crystal  functional  remark  result
1L-Bi2Se3 on a Ru(10-11) electrode  r2SCAN+rVV10 with HSE06 band edges  the sheet didn't stay whole; this method failed a lab check: a barrier's change between two contacts, against spectra  Schottky barrier to the valence band 1.527 eV
4H-SiC(000-1)/NbAu2 interface  r²SCAN  -  interface energy E_int 1.70 J/m2
Sb3Pt on top of a-HfO2  r2SCAN with HSE06 band edges  a learned potential made the glass; doubtful  Schottky barrier to the valence band 3.069 eV
F-43m GaN(100) on top of I23 Bi12GeO20(100)  r2SCAN+rVV10 with HSE06 band edges  -  valence band offset ΔE_v (positive if lower in Bi12GeO20) 0.40 eV
Au(111)/Mo-terminated MoC(0001) (tungsten carbide type) stack  r2SCAN+rVV10  -  work of separation 4.06 J/m2; effective work of adhesion min(W_sep, 2γ_metal) 2.45 J/m2; wetting angle 0 deg; separation between the metal and substrate slabs 2.25 angstrom
Ni(001)/HfO2(001) (baddeleyite structure) stack  r2SCAN+rVV10  -  separation between the metal and substrate slabs 1.50 angstrom
CdZnTe2(001)/Ta5B6 interface  r2SCAN with HSE06 band edges  this method failed its lab check  Schottky barrier to the conduction band 1.43 eV; Schottky barrier to the valence band 0.05 eV
CoAl(110)/N-terminated Ta2N(11−21) (ε-Fe2N type) stack  r2SCAN+rVV10  -  work of separation 3.16 J/m2; effective work of adhesion min(W_sep, 2γ_metal) 3.16 J/m2; wetting angle 80 deg; separation between the metal and substrate slabs 1.37 angstrom
1L-MoS2 on a HfSiS electrode  r2SCAN+rVV10 with HSE06 band edges  this method failed a lab check: a barrier's change between two contacts, against spectra  Schottky barrier to the conduction band 0.677 eV; Schottky barrier to the valence band 1.401 eV
HfB2 on Si(111)  r²SCAN  -  interface energy E_int 1.86 J/m2
Ga2AsSb(110)/α-FeSi2 interface  r2SCAN with HSE06 band edges  this method failed a lab check: a barrier's change between two contacts on one III–V crystal; this method failed a lab check: a barrier's change between two nitrides or other such compounds on Si or Ge  Schottky barrier to the conduction band 0.29 eV; Schottky barrier to the valence band 0.12 eV
P63/mmc La(0001) on Cmcm BaPdS2(110)  r2SCAN+rVV10 with HSE06 band edges  this method failed a lab check: a barrier's change between two metals on one substrate  Schottky barrier to the conduction band -0.26 eV; Schottky barrier to the valence band 1.46 eV
P-4m2 AlInP2(100) [zincblende (110)] on F-43m GaP(110)  r2SCAN+rVV10 with HSE06 band edges  not checked against measurements  valence band offset ΔE_v (positive if lower in GaP) -0.06 eV; conduction band offset ΔE_c (positive if lower in GaP) -0.08 eV
F-43m InSb(110) with an I-42d AgInS2(110) overlayer  r2SCAN+rVV10  -  work of separation 0.57 J/m2; shortest interatomic distance across the interface 2.54 angstrom; dipole potential step across the interface 0.54 eV
HgxMg1−xS (x = 0.1875)/ZnS0.5Se0.375Te0.125 heterostructure, (001) orientation, at the in-plane lattice constant of Hg0.125Mg0.875S  HSE06+SOC  -  conduction band offset ΔE_c (positive if lower in Hg0.1875Mg0.8125S) 0.318 eV; valence band offset ΔE_v (positive if lower in ZnS0.5Se0.375Te0.125) -1.305 eV; theoretical energy gap of Hg0.1875Mg0.8125S 3.199 eV; theoretical energy gap of ZnS0.5Se0.375Te0.125 2.212 eV
Cmcm ZrSi(111) contact on P63/mmc BN(0001)  r2SCAN+rVV10 with HSE06 band edges  this method failed a lab check: a barrier's change between two metals on one substrate  Schottky barrier to the conduction band 2.62 eV; Schottky barrier to the valence band 2.89 eV
a-HfO1.71N0.19/4H-SiC stack  r2SCAN with hybrid band edges  a learned potential made the glass  valence band offset (barrier for holes) 1.491 eV
P4/mbm Hf3Ge2(100) with a P63/mmc Ti2AlC(0001) overlayer  r2SCAN+rVV10  -  work of separation 3.43 J/m2; shortest interatomic distance across the interface 2.51 angstrom; work function of Ti2AlC minus that of Hf3Ge2 0.64 eV
2D heterostructure PtTeS/WSeTe  r2SCAN+rVV10 with HSE06 band edges  unreliable, as it has next to no gap; this method failed a lab check: barrier for holes  valence band offset ΔE_v (positive if lower in PtTeS) 1.316 eV
Mo(110)/CaTiO3(100) (orthorhombic perovskite type) stack  r2SCAN+rVV10 with HSE06 band edges  -  Schottky barrier to the conduction band 0.10 eV
TiN(001)/LiYF4(112) (scheelite type) stack  r2SCAN+rVV10 with HSE06 band edges  -  Schottky barrier to the conduction band 2.75 eV
R-3m Bi(0001) on P-4m2 Ga2AsP(100) [zincblende (110)]  r2SCAN+rVV10  this method failed a lab check: work of separation  work of separation 0.44 J/m2
Fd-3m Lu2Ti2O7(100) with a Cmcm Nb2B3(010) overlayer  r2SCAN+rVV10  -  shortest interatomic distance across the interface 2.08 angstrom; dipole potential step across the interface -0.84 eV
R-3 CrGeTe3(0001) with a Fm-3m AcH2(111) overlayer  r2SCAN+rVV10  this method failed a lab check: work of separation  work of separation 1.19 J/m2
P4/mmm FeNi(101) contact on R-3m Cs2O(0001)  r2SCAN+rVV10 with HSE06 band edges  this method failed a lab check: a barrier's change between two metals on one substrate  Schottky barrier to the conduction band 1.66 eV; Schottky barrier to the valence band 0.61 eV
Ni(001)/TaN(11−20) (ε-TaN structure) stack  r2SCAN+rVV10  -  work of separation 3.09 J/m2; effective work of adhesion min(W_sep, 2γ_metal) 3.09 J/m2; wetting angle 87 deg; separation between the metal and substrate slabs 1.77 angstrom
CuPd(110)/O-terminated PtCoO2(01−11) (delafossite type) stack  r2SCAN+rVV10  -  work of separation 2.35 J/m2; effective work of adhesion min(W_sep, 2γ_metal) 2.35 J/m2; wetting angle 78 deg; separation between the metal and substrate slabs 1.43 angstrom
Ag(111)/Ta2O5(100) (B-type pentoxide type) stack  r2SCAN+rVV10  this method failed a lab check: a work of adhesion's change between two substrates  work of separation 0.63 J/m2; effective work of adhesion min(W_sep, 2γ_metal) 0.63 J/m2; wetting angle 119 deg
a-SiO2/diamond(100) stack  r2SCAN with dielectric-dependent hybrid r2SCAN band edges  a learned potential made the glass; doubtful; this method missed its lab check  IPE threshold 6.25 eV
F-terminated diamond(110)/ZrCr2 interface  r2SCAN with HSE06 band edges  this method failed its lab check  Schottky barrier to the conduction band 2.28 eV; Schottky barrier to the valence band 3.01 eV
Fm-3m ZrO2(111) with an I41/amd YSi2(101) overlayer  r2SCAN+rVV10  this method failed a lab check: work of separation  work of separation 0.98 J/m2
InxGa1−xN (x = 0.1875)/GaN heterostructure, (0001) orientation, at the in-plane lattice constant of ZnO  HSE06+SOC  -  conduction band offset ΔE_c (positive if lower in In0.1875Ga0.8125N) 0.464 eV; theoretical energy gap of In0.1875Ga0.8125N 2.402 eV; theoretical energy gap of GaN 3.036 eV